First-principles data

Crystal & Space group & Case & Functional & Onset of strong absorption (10 per μm) [eV] & Reflectance at 589 nm [%] & Refractive index at 589 nm & Extinction coefficient at 589 nm & Refractive index at 193 nm & Extinction coefficient at 193 nm & measured \\
\hline
LiIO3 & Pmn21 & - & evGW0@r²SCAN & 5.483 & 10.11 & 1.932 & 0.000 & 2.427 & 0.603 & LiIO3 (P63): refractive index = 1.86 (single crystal) \\
GaSb2O4Br & P4/mmm & on the lattice of InSb2O4Br & DFT-HSE06 & 3.653 & 17.44 & 2.434 & 0.000 & 2.712 & 2.033 & - \\
cubic Rb$_{2}$NaInCl$_{6}$ & Fm-3m, No. 225 & - & revTPSS & 4.605 & 7.538 & 1.757 & 0.000 & 2.388 & 0.373 & - \\
tetragonal LiO & P4$_{2}$/mnm, No. 136 & - & DD-RSH-CAM & 9.532 & 3.230 & 1.438 & 0.000 & 1.502 & 0.000 & - \\